[QSGW] Ca2ScBiO6 (Fm-3m): theoretical electronic band gap = 5.52 eV
[PBEsol+DMFT] Na3Mn2AsO6 (C2/m): max. long-lived d moment (PM state) = 4.842 μB, maximum equal-time d-shell moment = 4.858 μB
[DFT-PBEsol] CrZnO2 (R-3m), lattice parameters set to MoZnO2 values: DOS near EF (about ±0.2 eV) = 0.575 states/eV per atom, mean magnitude of the group velocity on the Fermi surface = 2.316 10⁵ m/s, spin polarization P close to the Fermi level = 81.49 %, largest atomic spin magnetic moment = 2.290 μB
[MACE-MPA-0 (machine-learned potential)] Nb5IrGa2 (I4/mmm) (remark: without LO-TO splitting): highest-frequency Γ mode without LO–TO splitting = 224 cm^-1